tungsten vanadium sulfide WVS4 in P-6m2, chromium at the vanadium position (Cr_V), 1 out of 4 / rev-vdW-DF2 (remark: doubtful: the average over energy may be far from the value at the Fermi level itself, and can even change the other way) / DOS within ~0.4 eV of EF: 0.378 states/eV per atom